DFT results

a-InGaZnO (In:Ga:Zn = 1:2:1), O atom (neighbours Ga at 1.84 Å (which has 4 O), Ga at 1.92 Å (4 O), Zn at 2.03 Å (4 O); 2.14 Å from the defect) at an O vacancy (charge 0; the missing O was bonded to 1 In, 2 Ga and 1 Zn; nearest metals Ga at 1.6 Å, In at 1.7 Å, Ga at 2.1 Å, Zn at 2.5 Å and Zn at 3.6 Å) by r2SCAN meta-GGA (remark: not checked against measurements; a learned potential made the glass; with the core hole its sign may differ) => initial-state O 1s binding-energy shift (relative to its element's mean in the defect-free film) -0.09 eV, initial-state O 1s binding-energy shift (relative to the same atom without the defect) 0.85 eV
aqueous [Cu(C2H3N3)(H2O)5]²⁺, octahedral, doublet, ligand bound by 1 ring N, protonated at ring N; ligand, in any protonation state: 1,2,4-triazole by B3LYP-D4/C-PCM with no outer waters => O-H bond length of the most positive H 0.973 Å, zero-point energy 482.5 kJ/mol, coordination number of Cu 6
(10-10)-plane 180° domain wall of wz-BN, m-plane IDB*, +4% basal-plane biaxial strain by LDA on r2SCAN+rVV10 geometries (remark: not checked against measurements) => wall energy 723.3 mJ/m², barrier for the whole wall to move one step 1554.4 mJ/m²
Σ5 (310)[001] symmetric tilt CSL boundary in L1₂ Al3Sc with Al substituted by S, replacing the most tightly squeezed aluminum atom, one solute atom for every 1.06 nm² by r2SCAN meta-GGA (remark: not checked against measurements) => segregation energy from a substitutional site in bulk Al3Sc (negative if bound) -1.23 eV
c-silicon, substitutional chlorine, lowest-energy configuration for each charge state by DD-r2SCAN (remark: the spin is unsure) => transition level above valence band (+2/+1) 0.08 eV, pressure coefficient of the transition level's height above the valence band (+2/+1) -2 meV/GPa, pressure coefficient of the transition level's depth below the conduction band (+2/+1) -15 meV/GPa
the gas-phase ligand exchange Nb(CH3)3Cl2 + Si2H6 → NbH(CH3)3Cl + SiH3SiH2Cl by transition-state theory with Eckart tunneling on ωB97M-V//ωB97X-D3(BJ) (remark: not checked against measurements) => log10 of the rate constant in cm³ molecule⁻¹ s⁻¹ (100 °C, high-pressure limit) -29.1, log10 of the rate constant in cm³ molecule⁻¹ s⁻¹ (200 °C, high-pressure limit) -26.0, log10 of the rate constant in cm³ molecule⁻¹ s⁻¹ (300 °C, high-pressure limit) -23.9, log10 of the rate constant in cm³ molecule⁻¹ s⁻¹ (400 °C, high-pressure limit) -22.5
O-centered Al₂O dangling bond near the monolayer WSe2–amorphous Al2O3 interface after H addition, 1.5 Å from interface 1 on the amorphous Al2O3 side by HSE06+D3(BJ) (remark: one site in one model; a lower structure may be missing; not checked against measurements) => binding energy (positive if bound) relative to a free H atom (Fermi level at the VBM of monolayer WSe2) 3.71 eV, binding energy (positive if bound) relative to a free H atom (Fermi level at mid-gap of monolayer WSe2) 2.83 eV, binding energy (positive if bound) relative to a free H atom (Fermi level at the CBM of monolayer WSe2) 1.96 eV
interstitial carbon impurity at the [1-10]-axis Σ9 (221) symmetric tilt boundary in RuAl (CsCl prototype), solute coverage of 1.25 nm⁻² by PBEsol + Landauer transport (remark: the same calculation in r2SCAN missed its lab check on pure metals' clean boundaries; may not be converged) => specific resistance added to the clean boundary's 0.193 fΩ m², specific resistance 1.01 fΩ m², mean electron reflection probability 58.2 %, Landauer conductance per area 0.5754 ×10¹⁵ S/m²